2H polytype of MoS2 (P63/mmc) with vanadium replacing 12.5% of the molybdenum (2.3×10²¹ dopant atoms per cm³), non-SOC calculation, bulk layered phase, ordered array of charge-neutral dopants, undoped lattice constants from r2SCAN+rVV10 / r2SCAN on r2SCAN+rVV10 geometries (remark: not checked against measurements) / rms hole–impurity matrix element times supercell volume at momentum transfer 1.14 Å⁻¹, 0.90 eV from the band edge 63 eV Å³